DFT results

compound & case & method & remark & ¹⁷O quadrupolar coupling constant C_Q [MHz] \\
\hline
amorphous indium-gallium oxide (1:1 In:Ga) & O atom (bonded to 3 In and 1 Ga at 2.03 to 2.18 Å), undefected host, quenched structure no. 4 & HSE06 on r²SCAN geometries & such values missed their lab check; a learned potential made the glass & 2.24 \\